Computed values

[PBEsol] SnBiSbTe4, isolated sheet, both in-plane lattice constants changed by -1.5%: ionization energy = 4.82 eV